Computed values

When TaPd$_{11}$Sn$_{4}$ [P4/mmm] (middle pair) is calculated with HSE06 hybrid DFT (remark: doubtful: it includes the strain energy of another functional's geometry), the pair interaction energy (negative = attractive) is -0.009 eV.

When Zr$_{2}$Co$_{12}$GaSi$_{6}$ [Pm] (well-separated dopants) is calculated with r²SCAN+SOC (remark: doubtful: it includes the strain energy of another functional's geometry), the pair interaction energy (negative = attractive) is 0.589 eV.

When Ca3Zr3Te3S2O16 [P1] (middle pair) is calculated with AM05 (remark: doubtful: it includes the strain energy of another functional's geometry), the pair interaction energy (negative = attractive) is -0.147 eV.

We ran PET-OMat-S+D3(BJ) (machine-learned potential) on Bi6As2SbS11 [P1] (far pair) (remark: doubtful: the cells may differ in a second way, such as a distortion that only some of them made, so their differences needn't come from the stated change) and found that its pair interaction energy (negative = attractive) is -1.195 eV.

When Ni$_{7}$SiAl$_{8}$ [I4/mmm] (close dopant pair) is calculated with HSE03 (remark: doubtful: it includes the strain energy of another functional's geometry), the pair interaction energy (negative = attractive) is 0.067 eV.

When Ba$_{2}$ZnSi$_{2}$SO$_{6}$ [P1] (middle pair) is calculated with r2SCAN meta-GGA, the pair interaction energy (negative = attractive) is -0.068 eV.

We ran r²SCAN+SOC on Mo$_{15}$Si$_{2}$Sb$_{10}$ [Cm] (middle pair) (remark: doubtful: it includes the strain energy of another functional's geometry) and found that its pair interaction energy (negative = attractive) is -0.102 eV.

We ran MACE-MPA-0 (machine-learned potential) on La$_{5}$ZrZn$_{6}$Sn$_{6}$ [P3] (well-separated dopants) and found that its pair interaction energy (negative = attractive) is -0.576 eV.

We ran EAM (force field) on Ag$_{10}$FeCu$_{5}$ [I4mm] (well-separated dopants) and found that its pair interaction energy (negative = attractive) is -0.016 eV.

We ran HSE06 hybrid DFT on Ca$_{6}$Ag$_{5}$PdAl$_{9}$ [P1] (well-separated dopants) (remark: doubtful: it includes the strain energy of another functional's geometry) and found that its pair interaction energy (negative = attractive) is -0.074 eV.

When Hf$_{4}$PtAu$_{7}$Al$_{4}$ [Imm2] (close dopant pair) is calculated with r²SCAN-L (remark: doubtful: it includes the strain energy of another functional's geometry), the pair interaction energy (negative = attractive) is 0.143 eV.

When ordered Hf$_{0.25}$Ti$_{1.75}$ZnN [C2/m] (close dopant pair) is calculated with r²SCAN+SOC (remark: doubtful: it includes the strain energy of another functional's geometry), the pair interaction energy (negative = attractive) is -0.043 eV.

When Li$_{2}$Ga$_{22}$Ge$_{3}$ [P1] (close dopant pair) is calculated with DFT-LDA (remark: doubtful: it includes the strain energy of another functional's geometry), the pair interaction energy (negative = attractive) is -0.423 eV.

When Ca$_{2}$In$_{4}$O$_{7}$N [P1] (middle pair) is calculated with SOGGA11 (remark: doubtful: it includes the strain energy of another functional's geometry), the pair interaction energy (negative = attractive) is -0.010 eV.

When Sc$_{4}$Al$_{4}$SO$_{11}$ [P1] (middle pair) is calculated with vdW-DF2 (remark: doubtful: it includes the strain energy of another functional's geometry), the pair interaction energy (negative = attractive) is -0.585 eV.

When ordered Ga$_{0.6}$Al$_{0.4}$B$_{2}$P$_{3}$ [P1] (close dopant pair) is calculated with r²SCAN+D3(BJ) (remark: doubtful: the reference from which the result counts may be unsound), the pair interaction energy (negative = attractive) is 0.150 eV.

When Sn$_{6}$Ge$_{14}$As [Cm] (middle pair) is calculated with PET-OMat-S (machine-learned potential), the pair interaction energy (negative = attractive) is 0.268 eV.

When Mg$_{2}$Cd$_{4}$Hg$_{2}$AsTe$_{7}$ [P1] (middle pair) is calculated with PET-MAD-S 1.6+D3(BJ) (machine-learned potential), the pair interaction energy (negative = attractive) is 0.272 eV.

We ran PET-OMat-S (machine-learned potential) on Zr9Mo3PdRh5 [P312] (far pair) and found that its pair interaction energy (negative = attractive) is 0.054 eV.

We ran SG4 on MgAg$_{5}$Bi$_{2}$Se$_{8}$ [P1] (close dopant pair) (remark: doubtful: it includes the strain energy of another functional's geometry) and found that its pair interaction energy (negative = attractive) is -0.058 eV.

When Y$_{25}$Sb$_{5}$Se$_{18}$Cl$_{2}$ [P1] (well-separated dopants) is calculated with DFT (PBEsol) (remark: doubtful: the reference from which the result counts may be unsound), the pair interaction energy (negative = attractive) is -0.203 eV.

When ordered TiTa$_{0.5}$Nb$_{0.5}$Al$_{5}$Hg [Pmm2] (well-separated dopants) is calculated with optB88-vdW (remark: doubtful: it includes the strain energy of another functional's geometry), the pair interaction energy (negative = attractive) is -0.784 eV.

We ran DFT (PBEsol) on Mg7CdGe4O16 [P2/m] (far pair) and found that its pair interaction energy (negative = attractive) is 0.052 eV.

When Ta2Nb5MoAsP7 [Cm] (middle pair) is calculated with r2SCAN meta-GGA (remark: doubtful), the pair interaction energy (negative = attractive) is -0.024 eV.

When Ta$_{2}$W$_{4}$PS$_{9}$Se$_{2}$ [P1] (well-separated dopants) is calculated with OFR2 (remark: doubtful: it includes the strain energy of another functional's geometry), the pair interaction energy (negative = attractive) is -0.007 eV.

We ran MACE-MPA-0 (machine-learned potential) on Pd$_{9}$Te$_{16}$N$_{2}$ [C2/m] (close dopant pair) and found that its pair interaction energy (negative = attractive) is -0.445 eV.

When TlPb5Sn2S4Se4 [P1] (close pair) is calculated with PET-OMat-S (machine-learned potential), the pair interaction energy (negative = attractive) is 0.257 eV.

When GaAl$_{3}$B$_{4}$CN$_{7}$ [P1] (close dopant pair) is calculated with DFT-LDA (remark: doubtful: it includes the strain energy of another functional's geometry), the pair interaction energy (negative = attractive) is -3.230 eV.

We ran HSE06 hybrid DFT on Au16Al7Ge [Cmmm] (middle pair) (remark: doubtful: it includes the strain energy of another functional's geometry) and found that its pair interaction energy (negative = attractive) is -0.049 eV.

When Zn$_{8}$CS$_{7}$ [Cm] (close dopant pair) is calculated with r²SCAN+rVV10 (remark: doubtful: it includes the strain energy of another functional's geometry), the pair interaction energy (negative = attractive) is -0.175 eV.

We ran r2SCAN meta-GGA on Zr$_{8}$Zn$_{7}$Cu [I4/mmm] (close dopant pair) (remark: doubtful) and found that its pair interaction energy (negative = attractive) is 0.050 eV.

When Ir6Cu6Al11Ga [P1] (close pair) is calculated with r²SCAN+D3(BJ)-ATM (remark: doubtful: the cells may differ in a second way, such as a distortion that only some of them made, so their differences needn't come from the stated change), the pair interaction energy (negative = attractive) is -0.183 eV.